DFT results

clean GaP(110), neutral O atom on P's site, 1.25 nm² cell / RPBE//r²SCAN+rVV10 (remark: r2SCAN+rVV10 missed its lab check) / segregation energy from the sixth atomic layer to the top atomic layer (negative if favourable) -0.97 eV / segregation energy from the sixth atomic layer to the second atomic layer (negative if favourable) -0.32 eV
bare GaP(110) surface, neutral Bi atom on P's site, 1.25 nm² cell / HSE06-D3(BJ)//r²SCAN+rVV10 (remark: r2SCAN+rVV10 missed its lab check) / segregation energy from the sixth atomic layer to the top atomic layer (negative if favourable) -1.24 eV / segregation energy from the sixth atomic layer to the second atomic layer (negative if favourable) -0.16 eV / segregation energy from the sixth atomic layer to the third atomic layer (negative if favourable) -0.17 eV / segregation energy from the sixth atomic layer to the fourth atomic layer (negative if favourable) -0.05 eV